Task: estimate the LDA result for MgZn3Zr4Rh4 (I4mm).
Answer: density of states within about 0.4 eV of the Fermi level 0.641 states/eV per atom

Task: estimate the LDA result for copper indium telluride (Cm).
Answer: density of states within about 0.4 eV of the Fermi level 0.156 states/eV per atom

Q: What does LDA give for iron diboride (Pmmn)?
A: The density of states within about 0.4 eV of the Fermi level is 0.358 states/eV per atom.

Q: What does r2SCAN+SOC give for In2CuGa3O6 (C2/m) (-3% biaxial strain parallel to (001))?
A: The density of states within about 0.4 eV of the Fermi level is 0.208 states/eV per atom.

Task: estimate the rVV10 result for CaCd2GaAl (C2).
Answer: density of states within about 0.4 eV of the Fermi level 0.343 states/eV per atom

Task: estimate the HSE12 result for L12 FePd3 (Pm-3m).
Answer: density of states within about 0.4 eV of the Fermi level 0.324 states/eV per atom, spin polarisation near the Fermi level -37.22 %, highest zone-centre vibration of the computed cell 255.7 cm⁻¹ and largest spin moment on one atom 3.934 μB
When it is measured, the ordered moment is 3 μB (for Fe, atomically ordered, neutron diffraction).

Task: estimate the GGA-PBEsol result for Fe2Pd4CuPt (Cmmm).
Answer: density of states within about 0.4 eV of the Fermi level 0.784 states/eV per atom, spin polarisation near the Fermi level -36.60 %, shear modulus (Hill average) 76.48 GPa, Young's modulus (Hill average) 204.0 GPa, highest zone-centre vibration of the computed cell 248.7 cm⁻¹ and largest spin moment on one atom 3.239 μB

Task: estimate the HSE result for Ti3TaNb2Mn3Ru3 (Cmm2).
Answer: density of states within about 0.4 eV of the Fermi level 0.199 states/eV per atom and energy of mixing from TiNbMnRu and TiTaMnRu in the P4mm structure 0.25 meV/atom

Q: What does PBEsol+SOC give for SnMoO4 (I41md) (remark: not the ground state)?
A: The density of states within about 0.4 eV of the Fermi level is 0.263 states/eV per atom, the largest spin moment on one atom is 1.629 μB and the largest orbital moment on one atom, in size is 0.062 μB.

Q: What does SCAN+rVV10 give for ZrNbN2 (P-6) (on the lattice of ZrWN2)?
A: The density of states within about 0.4 eV of the Fermi level is 0.391 states/eV per atom.

Q: What does HSE give for IrO3 (R-3c)?
A: The density of states within about 0.4 eV of the Fermi level is 0.331 states/eV per atom.

Task: estimate the r²SCAN result for CaZnSi (Cmcm).
Answer: density of states within about 0.4 eV of the Fermi level 0.241 states/eV per atom

Q: What does HSE give for Y2PTe (C2/m)?
A: The density of states within about 0.4 eV of the Fermi level is 0.305 states/eV per atom.

Q: What does r2SCAN+SOC give for W4SiGe7 (Imm2)?
A: The density of states within about 0.4 eV of the Fermi level is 0.211 states/eV per atom and the energy of mixing from WSi2 and WGe2 in the I4/mmm structure is 10.73 meV/atom.

Q: What does SCAN give for TiTaMo3 (Fmm2)?
A: The density of states within about 0.4 eV of the Fermi level is 0.848 states/eV per atom.

Q: What does SOGGA11 give for Mg4Sc4CoNi (Cmmm)?
A: The density of states within about 0.4 eV of the Fermi level is 0.724 states/eV per atom, the spin polarisation near the Fermi level is -2.11 %, the largest spin moment on one atom is 0.330 μB and the energy of mixing from Mg2Sc2Co and Mg2Sc2Ni in the I4/mmm structure is 3.818 meV/atom.

Task: estimate the TM result for Cd2SnPbPSb3 (P1).
Answer: density of states within about 0.4 eV of the Fermi level 0.119 states/eV per atom and energy of mixing from Cd2Sn2PSb3 and Cd2Pb2PSb3 in the C2 structure -0.022 meV/atom

Task: estimate the OFR2 result for MnV2 (I41/amd) (remark: doubtful).
Answer: density of states within about 0.4 eV of the Fermi level 1.111 states/eV per atom, spin polarisation near the Fermi level -5.97 % and largest spin moment on one atom 2.838 μB

Task: estimate the HSE result for MgY2Al (Immm).
Answer: density of states within about 0.4 eV of the Fermi level 0.465 states/eV per atom

Q: What does vdW-DF3-opt2 give for Ti2Co (I4/mcm)?
A: The density of states within about 0.4 eV of the Fermi level is 1.349 states/eV per atom.

Task: estimate the LDA result for SrCaY2Au4Zn4 (C2/m) (remark: doubtful: the average over energy may be far from the value at the Fermi level itself, and can even change the other way).
Answer: density of states within about 0.4 eV of the Fermi level 0.623 states/eV per atom

Task: estimate the r2SCAN+rVV10 result for MnP-type rhodium monoarsenide.
Answer: density of states within about 0.4 eV of the Fermi level 0.435 states/eV per atom

Q: What does HSE give for LaSc4P4As (Imm2)?
A: The density of states within about 0.4 eV of the Fermi level is 0.082 states/eV per atom and the energy of mixing from La5P4As and Sc5P4As in the Immm structure is 81.89 meV/atom.

Q: What does vdW-DF2 give for Sc4HfZrCo6 (I4/mmm)?
A: The density of states within about 0.4 eV of the Fermi level is 0.595 states/eV per atom, the spin polarisation near the Fermi level is 19.87 % and the largest spin moment on one atom is 0.700 μB.